DFT results

Crystal & Space group & System & Method & Remark & Result \\
\hline
YTiGe & #129 & - & DFT-PBE & - & mean density of states in a window of roughly ±0.4 eV centred on E$_F$ 1.047 states/eV per atom \\
CoCrSi$_2$ & #4 & (100)-oriented surface, thickness t = 13.7 Å & DFT-PBE & - & mean density of states in a window of roughly ±0.2 eV centred on E$_F$ 0.787 states/eV per atom; spin polarisation near the Fermi level 5.63 %; maximum spin magnetic moment on a single atom 1.419 μB \\
ullmannite nickel antimony sulfide & - & (001)-oriented surface, thickness t = 11.7 Å & DFT-r2SCAN & doubtful: it includes the strain energy of another functional's geometry & specific surface energy 0.46 J/m2 \\
Ca2Mg4AsN3 & Cm & - & DFT-PBE & - & volume 15.9 Å³/atom \\
Sr2ZrRuO6 & I4/m & neutral O vacancy (6-fold site), 30-atom cell, from the pure elements & DFT-r2SCAN & - & ΔE$_f$ 5.11 eV \\
GeSb2Te4 & - & neutral Te vacancy (next to 3 Ge and 3 Sb) in a sheet, 28-atom cell & DFT-r2SCAN & doubtful & electron affinity χ 4.18 eV \\
Hf$_2$SnS$_6$ & #12 & 2D sheet, 2L & r2SCAN+D3(BJ) & - & electron affinity χ 5.52 eV \\
Li2FeNiO4 & I-4m2 & neutral Li vacancy (site 1 of 2), 32-atom cell & DFT (LDA) & - & average nearest-neighbor outward relaxation at the defect site 0.048 Å; maximum host-atom displacement Δr$_{max}$ 0.100 Å \\
Zn$_3$SeTe$_2$ & #156 & - & DFT-PBEsol & doubtful & ε(0) 11.8 \\
hexagonal close-packed rhodium & - & (0001)-oriented surface, thickness t = 8.7 Å & DFT (LDA) & - & mean density of states in a window of roughly ±0.2 eV centred on E$_F$ 1.886 states/eV per atom \\
L10 PdAu & #123 & - & PBE+SOC & - & Fermi-surface average of v$_F$ 5.169 10⁵ m/s \\
Ga$_2$AlAsSb$_2$ & #156 & (11$\bar{2}$0)-oriented surface, thickness t = 6.5 Å & HSEsol & - & electron affinity χ 4.61 eV \\
Ti$_2$GeSiO$_8$ & #5 & - & DFT-PBEsol & - & ΔE$_f$ -2.63 eV atom⁻¹ \\
wilkmanite (Ni3Se4) & C2/m & (110) surface, 6.9 Å film & DFT-PBEsol & - & work function φ 4.90 eV \\
Pd$_4$Se$_5$S$_3$ & #146 & - & DFT-PBE & - & ΔE$_f$ -0.22 eV atom⁻¹ \\
In$_5$GaAs$_6$ & #38 & $\mathrm{Va_{In}}^{0}$ center (next to 6 As, 1 Ga and 1 In), 24-atom supercell, elemental reference states & DFT-PBEsol & - & ΔE$_f$ 0.93 eV \\